First-principles data

BeNi [Pm-3m], (110) surface, 7.3 Å film | GGA-PBEsol | work function Φ 5.22 eV
P1 Y1(001) slab [Fm-3m], 14.0 Å thin film | rev-vdW-DF2 | work function Φ 4.41 eV
P1 Ru2(111) slab [Fm-3m], 6.3 Å thin film | vdW-DF | work function Φ 4.33 eV
CoTe [P63/mmc], (11-20) surface, 5.9 Å film | GGA-PBEsol | work function Φ 4.59 eV
O4 Ti1 V1(100) slab [I-4m2], 7.5 Å thin film | GGA-PBEsol | work function Φ 4.66 eV
Cu1 Ni1 Ru1(110) slab [I4mm], 9.1 Å thin film | GGA-PBEsol | work function Φ 4.82 eV
Mo2 Ta2 W1(100) slab [C2/m], 19.4 Å thin film | AM05 | work function Φ 3.55 eV
O4 Ti1 W1(100) slab [I-4m2], 5.8 Å thin film | WC | work function Φ 3.99 eV
ordered Sc0.8Al0.2N(100) slab [C2/m], 18.0 Å thin film | GGA-PBEsol | work function Φ 3.24 eV
Ca2P [R-3m], (10-11) surface, 10.6 Å film | GGA-PBEsol | work function Φ 2.61 eV
TiNbO4 [Cmmm], (010) surface, 10.0 Å film | r²SCAN | work function Φ 4.10 eV
L12 VPt3(111) slab, 6.7 Å thin film | BLYP (remark: doubtful) | work function Φ 4.71 eV
ordered Ta0.5Nb0.5C(11-20) slab [R-3m], 6.3 Å thin film | r²SCAN | work function Φ 4.06 eV
PtSi, (010) film, about 7 Å thick, with Pd for the outermost Pt | DFT-LDA | work function Φ 4.90 eV
Cd, slab cut parallel to the (001) plane, ~11 Å thick, outermost Cd replaced by Ag | vdW-DF2 | work function Φ 4.36 eV
SnCuO2 [Cm], sheet, 1 layer | DFT-LDA | work function Φ 4.82 eV